Calculated properties

With HSE06 ΔSCF on r2SCAN+rVV10 geometries, we obtain for a surface Ti atom (bonded to 4 O, and to N of the adsorbate; 1.5 Å below the adsorbate-free surface's top heavy atom) beside the adsorbed product of the step OH* + aniline → NHPh* + H2O on hydroxylated anatase TiO2(001) at a terminal OH coverage of 4.7 nm⁻² (0.78 nm⁻² coverage) (remark: the real surface's full reconstruction is left out; the product may have lower forms; less sure for a transition metal in a compound) a Ti 2p3/2 binding energy shift relative to the substrate peak of -1.41 eV.
With r2SCAN ΔSCF on r2SCAN+rVV10 geometries, we obtain for a surface Ti atom (bonded to 2 H and 8 Si, and to B of the adsorbate; level with the adsorbate-free surface's top heavy atom) beside intact adsorbed B2H6 on clean C54 TiSi2(001) surface (0.64 nm⁻² coverage) (remark: its lab check passed, but had no case like this; the thin slab distorts; the surface is metastable, as it has a lower form; at best metastable, as a reacted form is lower) a Ti 2p3/2 binding energy shift relative to the substrate peak of 0.45 eV, an initial-state part of BE(Ti 2p3/2) − BE(substrate Ti 2p3/2) of 0.80 eV and a final-state component of the Ti 2p3/2 CLS (referenced to the substrate line) of -0.35 eV.
Calculations on a Ti atom (in Cl2Ti; bonded to 2 Cl, and to 4 Mo of the surface) of reacted TiCl4 (split into Cl2Ti (on Mo) and 2 × Cl (on Mo)) on bare Mo(110) (coverage 0.89 per nm²) with r2SCAN ΔSCF on r2SCAN+rVV10 geometries (remark: not checked against measurements; other products may be lower; less sure for a transition metal in a compound) yield a work-function-corrected Ti 2p3/2 binding energy shift vs. Ti with 4 bonded Cl neighbours in TiCl4 vapour (Φ of the adsorbate-free surface added) of -6.15 eV, an initial-state contribution to ΔCEBE(Ti 2p3/2) w.r.t. Ti bonded to 4 Cl in an isolated TiCl4 molecule, with the work function φ of the adsorbate-free slab added of -2.47 eV and a screening contribution to the Ti 2p3/2 binding energy shift with respect to Ti bound to 4 Cl in gaseous TiCl4, with the work function of the adsorbate-free surface added of -3.68 eV.
Calculations on a surface Ti atom (bonded to 5 N, and to F of the adsorbate; 0.1 Å below the adsorbate-free surface's top heavy atom; one of 2 alike) beside intact adsorbed CF3COOH on pristine TiN(100) (0.86 nm⁻² coverage) with RPBE ΔSCF on r2SCAN+rVV10 geometries (remark: its lab check passed, but had no case like this; at best metastable, as a reacted form is lower) yield a Ti 2p3/2 binding energy shift relative to the substrate peak of -0.03 eV.
Calculations on a Ti atom (bonded to 4 F, and to Co of the surface) of intact adsorbed TiF4 on clean CoSi2(111) surface with Si–Co–Si trilayer termination (0.91 nm⁻² coverage) with PBEsol ΔSCF on r2SCAN+rVV10 geometries (remark: not checked against measurements; less sure for a transition metal in a compound) yield a work-function-corrected Ti 2p3/2 binding energy shift vs. Ti with 4 bonded F neighbours in TiF4 vapour (Φ of the adsorbate-free surface added) of -5.91 eV.
With r2SCAN ΔSCF on r2SCAN+rVV10 geometries, we obtain for a Ti atom (bonded to 4 I, and to 3 O of the surface) of intact adsorbed TiI4 on hydroxylated (0001) surface of α-Al2O3 with a bridging OH density of 15.3 nm⁻² (0.73 nm⁻² coverage) (remark: not checked against measurements; less sure, as electrons probably drifted into a level that the hole pulls down; less sure for a transition metal in a compound) a core-level Ti 2p3/2 binding-energy shift (relative to Ti bonded to 4 I in gaseous titanium tetraiodide) of -1.84 eV and a final-state (screening) part of the Ti 2p3/2 shift (relative to Ti bonded to 4 I in gaseous titanium tetraiodide) of -1.18 eV.